First-principles data

Formula & System & Functional & Remark & Distance of E$_{F}$ below the VB edge [eV] & Energy difference between the conduction band edge and the Fermi level (E$_{c}$ − E$_{F}$) [eV] \\
\hline
Si-substituted GaP (F-43m, 3.12% Si occupancy on the P site, 7.7×10²⁰ cm⁻³) & periodic neutral impurities, r2SCAN lattice of the undoped host, spin-orbit coupling neglected & DFT-r2SCAN & not checked against measurements & 0.196 & 1.926 \\